Simulation summary

perovskite potassium nickel trifluoride, +1.5% biaxial strain in the (001) plane by hybrid DFT (HSE06) → largest spin moment on one atom 1.765 μB; vs experiment: unstrained KNiF3 (perovskite, Pm-3m): ordered moment 2.2 μB (for Ni)
tetragonal BaMgNi₅P₂ (P4/mmm), +1% uniaxial strain along [110] by PBEsol+DMFT → largest lasting moment of a d shell in the paramagnet 0.098 μB, largest instantaneous moment of a d shell 0.973 μB, mass enhancement of the quasiparticles 1.370
hexagonal CeNiPb (P6₃/mmc) by PET-OMat-S (machine-learned potential) → bulk modulus 73 GPa
MoTaS4 (P-6m2), -1.5% uniaxial strain along [0001] by hybrid DFT (HSE06) → density of states within about 0.2 eV of the Fermi level 0.309 states/eV per atom
MoCl3 (Pm-3m) by DFT (r2SCAN) → refractive index at 193 nm 1.471
trigonal In₆N₃PAs₂ (P3m1) by PET-OMAD-S (machine-learned potential) → volume 20.9 Å³/atom
monoclinic Pd₂Cu₃In₂ (C2/m) by DFT (PBEsol) → elastic Debye temperature 248.3 K
orthorhombic Hf₈Co₃Cu (C222) by PET-OMat-S (machine-learned potential) → shear modulus (Hill average) 17.80 GPa, Young's modulus (Hill average) 50.90 GPa, Poisson's ratio (Hill average) 0.430, longitudinal speed of sound in a polycrystal 3.371 km/s, transverse speed of sound in a polycrystal 1.180 km/s, elastic Debye temperature 152.2 K
tetragonal UAsTe (P4/nmm), +4.5% biaxial strain in the (001) plane, other dimensions held by MACE-MPA-0 (machine-learned potential) → energy relative to the unstrained cell 49.15 meV/atom, mean in-plane stress, positive in tension 6.268 GPa
monoclinic ordered GeS₁.₅Se₀.₅ (Pm) by RPA@r2SCAN → formation energy -0.31 eV/atom
triclinic C₁₆H₁₄IN₃S₂ (P1), at 4.5 GPa by r2SCAN+D3(BJ) → density 2.213 g/cm³, mean distance to the nearest neighbour 1.214 Å, shortest distance from H to its first shell of neighbours 1.071 Å, longest distance from H to its first shell of neighbours 1.089 Å, change in volume -18.13 %
cubic Pd₇Ge (Fm-3m) by DFT (r2SCAN) → Poisson's ratio (Hill average) 0.398, longitudinal speed of sound in a polycrystal 4.565 km/s, transverse speed of sound in a polycrystal 1.881 km/s, elastic Debye temperature 257.6 K